First-principles data

MoBr3 in Pmmn by r2SCAN meta-GGA → cohesive energy 3.20 eV per atom
beta-K3AlF6 in I4/m, on the r2SCAN structure by diffusion Monte Carlo → cohesive energy 4.59 eV per atom
Hg7InS6Cl5 in P-1 by r2SCAN meta-GGA → cohesive energy 2.15 eV per atom
sillenite-type bismuth silicon oxide by r2SCAN meta-GGA → cohesive energy 4.16 eV per atom
rutile CrO2 in P42/mnm by r2SCAN meta-GGA → cohesive energy 5.23 eV per atom; vs experiment: cohesive energy = 5.16 eV per atom
FeBiBa2S5 in Pnma, #62 by r2SCAN+rVV10 → cohesive energy 4.49 eV per atom
zabuyelite (lithium carbonate) by r2SCAN+rVV10 → cohesive energy 5.30 eV per atom
fluorite-type CoSi2 in Fm-3m by r2SCAN meta-GGA → cohesive energy 5.09 eV per atom; vs experiment: cohesive energy = 341.1 kcal/mol, or 4.931 eV per atom (latent heat of sublimation)
YCd4O(BO3)3 in Cm by r2SCAN+rVV10 → cohesive energy 5.46 eV per atom
XA-type CoFe2Si by r2SCAN meta-GGA → cohesive energy 5.00 eV per atom
ZrB12 in Fm-3m by r2SCAN meta-GGA → cohesive energy 6.38 eV per atom
Heusler Co2FeGe in Fm-3m by r2SCAN meta-GGA → cohesive energy 4.69 eV per atom
Bi2I4O13 in P212121, #19 by r2SCAN+rVV10 → cohesive energy 3.20 eV per atom
disodium octaborate in P21/c, #14 by r2SCAN meta-GGA → cohesive energy 6.39 eV per atom
D022 tantalum trialuminide in I4/mmm, #139 by r2SCAN meta-GGA → cohesive energy 5.04 eV per atom; vs experiment: cohesive energy = 4.79 eV per atom (DO22, derived from heat of formation)
rock salt cerium monosulfide by r2SCAN+rVV10 → cohesive energy 6.06 eV per atom; vs experiment: cohesive energy = 288.83 kcal/mol
AlB2-type MgB2 in P6/mmm by r2SCAN meta-GGA → cohesive energy 4.88 eV per atom; vs experiment: cohesive energy = 4.673 eV per atom (derived from the formation enthalpy)
rock salt barium telluride by r2SCAN meta-GGA → cohesive energy 4.27 eV per atom; vs experiment: cohesive energy = 707 kJ/mol (heats of formation)
fcc gold by r2SCAN+rVV10 → cohesive energy 3.81 eV per atom; vs experiment: cohesive energy = 364.7 kJ/mol
MoSi2-type Al2Os, based on the r2SCAN crystal structure by RPA → cohesive energy 5.63 eV per atom
SnGeS3 in P21/c, #14 by r2SCAN meta-GGA → cohesive energy 3.62 eV per atom
NbAu2 in P6/mmm by r2SCAN+rVV10 → cohesive energy 4.98 eV per atom
hexagonal Na3Sb in P63/mmc by r2SCAN+rVV10 → cohesive energy 2.11 eV per atom
wurtzite CdSe in P63mc, on the r2SCAN+rVV10 structure by AFQMC → cohesive energy 2.61 eV per atom; vs experiment: cohesive energy = 108.8 kcal/mol (atomization energy per formula unit)